{"formula": "Bi2HgPuO8", "sg": "Cmmm", "xc": "r²SCAN", "average volume per atom [Å3/atom]": 15}
{"formula": "intermetallic Sr2Ir2Zn3Ga", "sg": "Cm", "xc": "r²SCAN", "average volume per atom [Å3/atom]": 21}